formula, space group, case, method, remark, "mean change in bond length after relaxation, relative to the as-cut structure [%]", maximum internuclear distance across the wire [angstrom]
titanium, No. 194, "unsupported nanowire of diameter 1.16 nm with its axis along [2-1-10], made, 18 atoms per repeat", r2SCAN, "partly reconstructed from the ideal cut; magnetic here, unlike the bulk, perhaps spuriously", 2.3, 9.5
IrAl, Pm-3m, "free-standing 2.44 nm diameter [100] nanowire, 104 atoms per repeat, as Al52Ir52", r2SCAN, -, -0.3, 23.8
nickel, No. 225, "unsupported nanowire of diameter 0.46 nm with its axis along [110], made, 4 atoms per repeat", PBEsol, -, -2.9, 3.3